Calculated properties

Within rVV10, hexagonal GaN (P6_3/mmc) is found to have a cell parameter a of 3.228 angstrom, a length of lattice vector c of 7.088 angstrom, a mass density of 4.348 g/cc, a mean nearest-neighbor separation of 1.864 angstrom, a minimum first-shell distance around N of 1.864 angstrom and a maximum distance from N to its first-shell neighbors of 1.864 angstrom. Experimentally, GaN (wurtzite, P63mc) has a density of 6.1 g/cm³ (300 K).
trigonal RbAgI2 (P-3m1) (cell parameters taken from RbAgBr2) was studied in GGA-PBEsol, where its direction-averaged hole mass mh (harmonic mean) equals 0.618 m0.